{"formula": "VPtSSe3", "sg": "P3m1", "case": "+3% shear strain between [1-100] and [0001]", "xc": "PBEsol", "density of states within about 0.2 eV of the Fermi level [states/eV per atom]": 0.459, "spin polarisation near the Fermi level [%]": 75.82, "largest spin moment on one atom [μB]": 1.759}
{"formula": "Ga2AlSbN2As2", "sg": "P3m1, trigonal", "xc": "LDA", "density of states within about 0.2 eV of the Fermi level [states/eV per atom]": 0.203}
{"formula": "InB3N3As", "sg": "P3m1, trigonal", "xc": "PBEsol", "density of states within about 0.2 eV of the Fermi level [states/eV per atom]": 0.148}
{"formula": "cubic perovskite SrNbO3", "sg": "Pm-3m, cubic", "case": "(001)-plane biaxial strain: -1%", "xc": "r2SCAN", "density of states within about 0.2 eV of the Fermi level [states/eV per atom]": 0.238, "energy relative to the unstrained cell [meV/atom]": 3.468, "mean in-plane stress, positive in tension [GPa]": -4.124}
{"formula": "SnMoS2Se2", "sg": "P3m1, trigonal", "case": "(0001)-plane biaxial strain: +1.6%", "xc": "WC", "density of states within about 0.2 eV of the Fermi level [states/eV per atom]": 0.240}
{"formula": "TiAl3N4", "sg": "P-43m, cubic", "xc": "WC", "density of states within about 0.2 eV of the Fermi level [states/eV per atom]": 0.468, "largest spin moment on one atom [μB]": 0.107}
{"formula": "cubic LaTiO3", "sg": "Pm-3m", "case": "at 3 GPa", "xc": "LDA", "density of states within about 0.2 eV of the Fermi level [states/eV per atom]": 0.388}
{"formula": "NbSTe", "sg": "P-6m2", "case": "on the lattice of ReSTe", "xc": "r²SCAN+D3(BJ)", "density of states within about 0.2 eV of the Fermi level [states/eV per atom]": 1.130}
{"formula": "Zr6BiSb", "sg": "P-6m2, hexagonal", "xc": "PBE", "density of states within about 0.2 eV of the Fermi level [states/eV per atom]": 1.203}
{"formula": "AgCu", "sg": "P4/mmm", "case": "-3% uniaxial strain along [001]", "xc": "MS2", "density of states within about 0.2 eV of the Fermi level [states/eV per atom]": 0.289, "mean Fermi velocity [10⁵ m/s]": 10.28}
{"formula": "ordered ZnS0.5Se0.5", "sg": "R-3m, rhombohedral", "xc": "PBE+D3(BJ)", "density of states within about 0.2 eV of the Fermi level [states/eV per atom]": 0.190}
{"formula": "TiTaRe2", "sg": "Pmmm", "case": "+1% biaxial strain in the (010) plane", "xc": "revPBE", "density of states within about 0.2 eV of the Fermi level [states/eV per atom]": 0.497}
{"formula": "rock-salt HfN", "sg": "Fm-3m, cubic", "case": "at the lattice parameters of ScN", "xc": "TPSS", "density of states within about 0.2 eV of the Fermi level [states/eV per atom]": 0.304, "mean Fermi velocity [10⁵ m/s]": 10.86}
{"formula": "NiAuIn", "sg": "P3m1, trigonal", "xc": "LDA", "density of states within about 0.2 eV of the Fermi level [states/eV per atom]": 0.489}
{"formula": "PdPtGeSi", "sg": "Pm", "case": "on the lattice of CoPtGeSi", "xc": "PBE", "density of states within about 0.2 eV of the Fermi level [states/eV per atom]": 0.234}
{"formula": "PtAg2H2", "sg": "Immm, orthorhombic", "case": "+1.5% uniaxial deformation along [010]", "xc": "LDA (VWN)", "density of states within about 0.2 eV of the Fermi level [states/eV per atom]": 0.164}